DFT results

interstitial H at the Σ3 (112)[1-10] symmetric tilt grain boundary in diamond-cubic Si, charge number 0, interfacial solute concentration of one atom per 1.45 nm^2
functional: HSE06
remark: not checked against measurements
segregation energy from an interstitial site in bulk Si (negative if bound) (most stable site): -0.70 eV